Simulation summary

tetragonal SnCd4S5 [I4/mmm] was studied in rev-vdW-DF2, where its density of states within about 0.2 eV of the Fermi level equals 0.106 states/eV per atom. Within r2SCAN+rVV10+SOC, La3O2S [P-3m1] is found to have a density of states within about 0.2 eV of the Fermi level of 0.397 states/eV per atom. SrBa2Zn2Ga2 [R-3m] was studied in r²SCAN, where its density of states within about 0.2 eV of the Fermi level equals 0.770 states/eV per atom. Within r2SCAN+D3(BJ), 2H-NbSe2 is found to have a density of states within about 0.2 eV of the Fermi level of 0.927 states/eV per atom. trigonal Pd2LaSrSb2 [P-3m1] was studied in HSE12s, where its density of states within about 0.2 eV of the Fermi level equals 0.253 states/eV per atom. tetragonal Ir2LaSiAs [I4mm] was studied in AM05, where its density of states within about 0.2 eV of the Fermi level equals 0.366 states/eV per atom. Within AM05, tetragonal AgAuTi4 [P4/mmm] is found to have a density of states within about 0.2 eV of the Fermi level of 0.614 states/eV per atom. Within HSE06, cubic InPdPtSc [F-43m] is found to have a density of states within about 0.2 eV of the Fermi level of 0.372 states/eV per atom, a mean Fermi velocity of 8.553 10⁵ m/s, a shear modulus (Hill average) of 43.50 GPa, a Young's modulus (Hill average) of 118.4 GPa, an elastic constant C11 of 168.7 GPa and an elastic constant C12 of 128.0 GPa. Within PBEsol, hexagonal Sn2ZnCuBa2 [P-6m2] is found to have a density of states within about 0.2 eV of the Fermi level of 0.587 states/eV per atom, a shear modulus (Hill average) of 21.61 GPa, a Young's modulus (Hill average) of 55.35 GPa, an elastic constant C11 of 78.91 GPa, an elastic constant C12 of 41.74 GPa and an elastic constant C13 of 22.53 GPa. orthorhombic GaPt2CaSr [Imm2] (-1% biaxial strain in the (010) plane) was studied in HSEsol, where its density of states within about 0.2 eV of the Fermi level equals 0.277 states/eV per atom, its energy relative to the unstrained cell equals 2.171 meV/atom and its mean in-plane stress, positive in tension equals -1.598 GPa. Within r2SCAN+rVV10, orthorhombic CuCo3Ti4 [Pmmm] (+1.5% shear strain between [100] and [010]) (remark: doubtful) is found to have a density of states within about 0.2 eV of the Fermi level of 0.605 states/eV per atom, a spin polarisation near the Fermi level of 44.85 %, a largest spin moment on one atom of 1.445 μB, an energy relative to the unstrained cell of 0.861 meV/atom and a shear stress of 1.380 GPa. Within BEEF-vdW, trigonal Hf3Se5Te [P3m1] is found to have a density of states within about 0.2 eV of the Fermi level of 0.179 states/eV per atom. tetragonal AlIr2NbSr [I-4m2] was studied in v2-sregTM, where its density of states within about 0.2 eV of the Fermi level equals 0.953 states/eV per atom. Within LDA, CuInSn [P42/mmc] is found to have a density of states within about 0.2 eV of the Fermi level of 0.338 states/eV per atom. Within r²SCAN, InAlSb2 [C222] (on the lattice of InGaSb2) is found to have a density of states within about 0.2 eV of the Fermi level of 0.352 states/eV per atom and a mean Fermi velocity of 10.59 10⁵ m/s. Within LDA, CGe2Si2 [R3m] is found to have a density of states within about 0.2 eV of the Fermi level of 0.140 states/eV per atom. cubic W [Pm-3n] (+1% uniaxial strain along [110]) was studied in BEEF-vdW, where its density of states within about 0.2 eV of the Fermi level equals 0.317 states/eV per atom, its energy relative to the unstrained cell equals 1.547 meV/atom and its uniaxial stress, positive in tension equals 3.046 GPa. hexagonal La2Cu2GeAl [P-6m2] was studied in vdW-DF, where its density of states within about 0.2 eV of the Fermi level equals 0.795 states/eV per atom. tetragonal InRh2Mg [P4/mmm] was studied in PBEsol, where its density of states within about 0.2 eV of the Fermi level equals 0.350 states/eV per atom, its mean Fermi velocity equals 6.391 10⁵ m/s, its shear modulus (Hill average) equals 79.53 GPa, its Young's modulus (Hill average) equals 203.9 GPa, its elastic constant C11 equals 272.6 GPa and its elastic constant C12 equals 73.88 GPa. Within PBEsol, BaPdSi2 [R-3m] is found to have a density of states within about 0.2 eV of the Fermi level of 0.368 states/eV per atom, a mean Fermi velocity of 5.431 10⁵ m/s, a shear modulus (Hill average) of 29.37 GPa, a Young's modulus (Hill average) of 78.32 GPa, an elastic constant C11 of 144.7 GPa and an elastic constant C12 of 83.25 GPa. CaInAlGe2 [P3m1] was studied in HSE12s+SOC, where its density of states within about 0.2 eV of the Fermi level equals 0.076 states/eV per atom. tetragonal MoWNbTa [I4/mmm] (-0.5% biaxial strain in the (001) plane) was studied in optPBE-vdW, where its density of states within about 0.2 eV of the Fermi level equals 0.640 states/eV per atom, its energy relative to the unstrained cell equals 1.211 meV/atom and its mean in-plane stress, positive in tension equals -2.018 GPa. rhombohedral SnGe4 [R3m] was studied in r²SCAN, where its density of states within about 0.2 eV of the Fermi level equals 0.030 states/eV per atom. Within vdW-DF-cx, tetragonal Al6PdCa [P4/mmm] (-0.8% biaxial strain in the (001) plane) is found to have a density of states within about 0.2 eV of the Fermi level of 0.296 states/eV per atom, an energy relative to the unstrained cell of 0.686 meV/atom and a mean in-plane stress, positive in tension of -0.793 GPa.